DFT results

migration of atomic oxygen into the Ru(10-15) stepped surface, weakest-bound atom of a 14.8 atoms/nm² O adlayer (15 per supercell), from its preferred adsorption site to its preferred subsurface site in the top 2.15 Å, others still adsorbed | rev-vdW-DF2 + harmonic transition-state theory (remark: not checked against measurements; the highest saddle may be that of a move along the surface) | log₁₀(k/s⁻¹) at 200 °C: -11.9 | log₁₀(k/s⁻¹) at 300 °C: -7.5 | log₁₀(k/s⁻¹) at 400 °C: -4.4
N outdiffusion at Rh(211) (stepped surface), areal density 1.4 N atoms/nm², from the strongest binding site no more than 2.15 Å below the surface to the strongest one on it | BEEF-vdW + harmonic transition-state theory on rescaled rev-vdW-DF2 geometries and vibrations (remark: the same calculation in rev-vdW-DF2 missed its lab check) | log₁₀(k/s⁻¹) at 200 °C: 10.9 | log₁₀(k/s⁻¹) at 300 °C: 11.3 | log₁₀(k/s⁻¹) at 400 °C: 11.5